DFT results

According to GGA-PBEsol, MgAl (R-3m) has a unit-cell parameter a of 3.035 Å, a c lattice constant of 14.40 Å, a mass density of 2.224 g/cc, a mean nearest-neighbour (NN) spacing of 2.972 Å, a shortest Mg–neighbor distance in the first coordination shell of 2.972 Å and a maximum distance from Mg to its first-shell neighbors of 3.035 Å.